Simulation summary

At the LDA level, the Ta4Mo(10-11) surface (#166) (film 11.5 angstroms in thickness) (remark: doubtful: it includes the strain energy of another functional's geometry) shows a specific surface energy of 3.17 J/m².
According to HSE, the Sc3Au2Cu(110) surface (#123) (film 4.7 angstroms in thickness) has a work function Φ of 3.76 eV.
At the TM level, Ta2NbP3 (#155) shows an electronic density of states near the Fermi level (within about 0.2 eV) of 0.156 states/eV per atom.
At the GGA-PBEsol level, a substitutional tin impurity at the antimony site (next to 1 Ga and 3 In) in In2Ga6As5Sb3 (#156) (sublattice concentration 1/9) shows a substitutional energy of 0.28 eV.